An O atom (bonded to 3 Ga at 1.84 to 1.92 Å) in low-density amorphous InGaZnO₄ (4.75 g/cm³) (melt-quench model no. 7, without defects) was studied in HSE06 on r²SCAN geometries (remark: such values missed their lab check; a learned potential made the glass), where its quadrupole coupling C_Q of ¹⁷O equals 5.84 MHz.
The reaction O-Hf(NEt2)3* + NH3 → O-Hf(NH2)(NEt2)2* + HNEt2 (co-reactant's ligand exchange; following O-H* + Hf(NEt2)4 → O-Hf(NEt2)3* + HNEt2; the grafted Hf is bonded to one O and one OH of the surface) on α-cristobalite SiO₂(101) with 4.9 single Si-OH groups per nm² (lateral cell area of 1.63 nm²) was studied in r²SCAN+rVV10, where its length of the new Hf-N bond in the product equals 2.02 Å.